First-principles data

Cu in place of one Ir atom 3.8 Å below the Ir(100) surface
functional: r²SCAN+rVV10 on rescaled rev-vdW-DF2 geometries
remark: the same calculation in rev-vdW-DF2 missed its lab check on pure metals; the real surface reconstructs, unlike this one
substitution energy (Cu taken from solid Cu, Ir returned to solid Ir): 0.45 eV

bare (001) surface of monoclinic HfO₂, etch step SF4(g) → F (on 1 Hf) + F (on 2 Hf) + SF2 (on 1 O) (SF4 breaking its S-F bond), simulation cell with a 1.06 nm² cross-section parallel to the surface
functional: r²SCAN+rVV10
remark: not checked against measurements; the surface is metastable, as it has a lower form
reaction energy (from the separated reactants to the product): -4.96 eV

the gas-phase dissociation tBuNH2⁺ → (CH3)2CNH2⁺ + CH3, parent molecule: tert-butylamine
functional: ωB97M-V//ωB97X-D3(BJ)
remark: not checked against measurements
dissociation energy at 0 K: 0.12 eV

Ta(NH₂)Cl₅* → TaCl₅* + NH₂* on the N-terminated ε-TaN(101̄1) surface
functional: rev-vdW-DF2
remark: this method puts whole depositions too far uphill
reaction energy (each species adsorbed separately): -2.53 eV